{"formula": "RbIrSi", "sg": "P4/nmm", "xc": "vdW-DF3-opt2", "density [g/cm³]": 5.91, "energy above competing phases [meV/atom]": 57, "states at Fermi level [per eV per atom]": 0.21}
{"formula": "rutile-type cobalt(II) fluoride", "xc": "r2SCAN+U", "net moment [μB per atom]": 0.00}
{"formula": "Hg2AsOF5", "sg": "Pm", "xc": "r2SCAN+D4", "density [g/cm³]": 6.32, "energy above competing phases [meV/atom]": -23}
{"formula": "YSeBr", "sg": "Pmmn", "xc": "r2SCAN+rVV10", "density-of-states mass of the electrons [mₑ]": 1.97, "electron mass in the lightest direction [mₑ]": 0.73, "electron mass in the heaviest direction [mₑ]": 1.38, "electrons' distance to the next band at their edge [eV]": 0.60, "density-of-states mass of the holes [mₑ]": 1.87, "hole mass in the lightest direction [mₑ]": 0.44}
{"formula": "ScCuZnGa", "sg": "F-43m", "xc": "r2SCAN meta-GGA", "energy of formation [eV per atom]": -0.33}
{"formula": "AgLuS2", "sg": "R-3m", "xc": "HSE06 hybrid DFT", "calculated least direct gap [eV]": 3.44}
{"formula": "NaSrPdH3", "sg": "Imm2", "xc": "r2SCAN meta-GGA", "net moment [μB per atom]": 0.00}
{"formula": "Sr2GaNbO6", "sg": "R-3", "xc": "r2SCAN meta-GGA", "electronic permittivity by r2SCAN": 4.39}
{"formula": "β-Mg3As2", "sg": "P-3m1", "xc": "r2SCAN meta-GGA", "density [g/cm³]": 3.49, "experiment": "Mg3As2 (phase not stated): density = 3.148 g/cm³ (298 K, cubic)"}
{"formula": "beta-beryllium oxide", "case": "temperature: 300, bands: hse06, carriers: holes, doping: 19", "xc": "strained cells' stresses (r2SCAN)", "longitudinal modulus, as AMSET was given it [GPa]": 399}
{"formula": "LiSbSe2", "sg": "Cm", "xc": "r2SCAN+rVV10", "net moment [μB per atom]": 0.00}
{"formula": "ZrOsAs", "sg": "P-62m", "xc": "r2SCAN meta-GGA", "net moment [μB per atom]": 0.00}
{"formula": "Te2O3F2", "sg": "P-1", "xc": "r2SCAN, of the electrons alone, at long wavelengths", "birefringence": 0.165, "refractive index": 1.981}
{"formula": "InPb3", "sg": "R-3m", "xc": "anisotropic Eliashberg theory in PBEsol", "superconducting temperature by anisotropic Eliashberg theory [K]": 4.7}
{"formula": "HoBi", "sg": "Fm-3m", "xc": "PBEsol, Reuss's bound at 300 K", "Reuss bulk modulus at 300 K by PBEsol [GPa]": 58.8}
{"formula": "TlPbSCl", "sg": "P-1", "xc": "r2SCAN+rVV10", "net moment [μB per atom]": 0.00}
{"formula": "Pt3Ga2Al3Si", "sg": "Imm2", "xc": "r2SCAN meta-GGA", "density [g/cm³]": 9.11, "energy above competing phases [meV/atom]": 8, "cohesive energy [eV/atom]": 5.04, "states at Fermi level [per eV per atom]": 0.35}
{"formula": "PdGeS3", "sg": "Cmmm", "xc": "r2SCAN meta-GGA", "density [g/cm³]": 4.20, "energy above competing phases [meV/atom]": 35, "cohesive energy [eV/atom]": 3.77, "experiment": "PdGeS3 (monoclinic): density = 4.298 g/cm³ (X-ray density)"}
{"formula": "TlCuTe", "sg": "P213", "xc": "r2SCAN meta-GGA", "calculated band gap [eV]": 1.00}
{"formula": "LiTi3N4", "sg": "R-3m", "xc": "r2SCAN meta-GGA", "volume [Å³ per atom]": 9.6}
{"formula": "Na2TiSe2S", "sg": "Imm2", "xc": "HSE06 hybrid DFT", "calculated least direct gap [eV]": 2.29}
{"formula": "SrCo2Al9", "sg": "P6/mmm", "xc": "r2SCAN meta-GGA", "plasma energy in r2SCAN [eV]": 3.33, "resistivity at 300 K of a square wire 8 nm wide in r2SCAN [μΩ cm]": 24.4, "phonon-limited resistivity at 77 K by Ziman's formula in r2SCAN [μΩ cm]": 1.34, "rise of the phonon-limited resistivity with temperature at 300 K in r2SCAN [% per K]": 0.40, "Drude lifetime of the electrons at 300 K in r2SCAN [fs]": 36.1, "ratio of the highest to the lowest resistivity by direction in r2SCAN": 2.03}
{"formula": "Sr3GeS4", "sg": "R3m", "xc": "HSE06 hybrid DFT", "calculated band gap [eV]": 1.93}
{"formula": "RbSiF5", "sg": "R32", "xc": "r2SCAN meta-GGA", "volume [Å³ per atom]": 15.7}